amorphous In-Zn oxide (In:Zn = 2:1), O atom (neighbours In at 2.06 Å (which has 5 O), In at 2.09 Å (5 O), In at 2.13 Å (5 O)), defect-free, quenched sample 8 by DFT-r2SCAN (remark: not checked against measurements; a learned potential made the glass) → initial-state O 1s core-level binding energy shift relative to the O average in the defect-free film -0.13 eV
thermal ALD of CoAl on Al/Co-terminated CoAl(110) from CoH(PF3)4, then Al(CH3)2Cl, then H2, doses: 10 Pa for 2 s then 100 Pa for 10 s then 100 Pa for 10 s, with 5 s purges by a mean-field microkinetic model on optB88-vdW//rev-vdW-DF2 (worse than guessing on published processes) (remark: this model missed its lab check; growth from the precursor alone may be false; no growth of CoAl, with solid AlF3 favoured; that may be false, as this functional puts deposition too far uphill; not yet steady) → net Al growth per cycle at 200 °C 0.0083 atoms/nm², net Co growth per cycle at 200 °C 0.0082 atoms/nm²